When the gas-phase silylation Sc(Me-amd)Cp2 + SiH4 → Sc(SiH3)Cp2 + HMe-amd (HMe-amd: N,N'-dimethylacetamidine, Me-amd: N,N'-dimethylacetamidinate) is calculated with ωB97X-D3(BJ), the Sc-Si bond length in the first product (bond formed by the reaction) is 2.69 angstrom, the MBO(Sc–Si) for the new bond in the first product is 0.87, the Hirshfeld stockholder charge on the first product's scandium atom is 0.39 e, the distance between the newly bonded H and N atoms in the second product is 1.00 angstrom and the Mayer's bond order for the new hydrogen-nitrogen bond in the second-listed product is 0.97.